crystal	symmetry	method	result
Ba₂HfO₄	I4/mmm	r2SCAN	position of the hole polaron level relative to the valence band edge 1.42 eV; self-trapped hole (STH) binding energy 0.45 eV
Ca₅Si₂N₆	C2/m	r2SCAN	position of the hole polaron level relative to the valence band edge 0.82 eV; self-trapped hole (STH) binding energy 0.267 eV
Ti₃GeO₈	C222	r2SCAN	position of the hole polaron level relative to the valence band edge 1.57 eV; self-trapped hole (STH) binding energy 0.54 eV; O-centered hole polaron level depth 1.57 eV
C₃H₄O₂N₂	C2/c	r2SCAN+rVV10	position of the hole polaron level relative to the valence band edge 1.23 eV; self-trapped hole (STH) binding energy 0.47 eV
Ga₄SnO₈	C2/m	r2SCAN+rVV10	position of the hole polaron level relative to the valence band edge 1.92 eV; self-trapped hole (STH) binding energy 0.77 eV
CIPS (CIPS)	-	r2SCAN+rVV10	position of the hole polaron level relative to the valence band edge 1.22 eV; self-trapped hole (STH) binding energy 0.62 eV
KTiIO₆	P312	r2SCAN	position of the hole polaron level relative to the valence band edge 2.50 eV; self-trapped hole (STH) binding energy 0.854 eV
LiSrBS₃	Pnma	r2SCAN	position of the hole polaron level relative to the valence band edge 1.63 eV; self-trapped hole (STH) binding energy 0.57 eV
NaSi₂N₃	Cmc2₁	r2SCAN+rVV10	position of the hole polaron level relative to the valence band edge 1.00 eV; self-trapped hole (STH) binding energy 0.14 eV
tellurium tetrafluoride (TeF₄)	P2₁2₁2₁	r2SCAN+rVV10	position of the hole polaron level relative to the valence band edge 3.40 eV; self-trapped hole (STH) binding energy 1.443 eV
Mg₃SeS₂	Cc	r2SCAN+rVV10	position of the hole polaron level relative to the valence band edge 1.01 eV; self-trapped hole (STH) binding energy 0.30 eV
DyHfF₇	P2₁	r2SCAN	position of the hole polaron level relative to the valence band edge 4.41 eV; self-trapped hole (STH) binding energy 2.07 eV; hole polaron migration barrier 0.04 eV
strontium selenate (SrSeO₄)	P2₁/c	r2SCAN	position of the hole polaron level relative to the valence band edge 2.71 eV; self-trapped hole (STH) binding energy 1.008 eV
GeSiO₄	I4̄	r2SCAN	position of the hole polaron level relative to the valence band edge 2.39 eV; self-trapped hole (STH) binding energy 1.011 eV
AsPO₅	P2₁2₁2₁	r2SCAN	position of the hole polaron level relative to the valence band edge 2.11 eV; self-trapped hole (STH) binding energy 0.84 eV
Ga2TeS5	P1	r2SCAN+rVV10	position of the hole polaron level relative to the valence band edge 0.56 eV; self-trapped hole (STH) binding energy 0.20 eV